Q: What does PBE give for Zr2NiP in P21/m (+2.4% biaxial strain in the (001) plane)?
A: The N(E) within ~0.2 eV of EF is 0.819 states/eV per atom, the ΔE vs. the undeformed cell is 15.85 meV/atom and the ⟨σ∥⟩ (tension positive) is 6.007 GPa.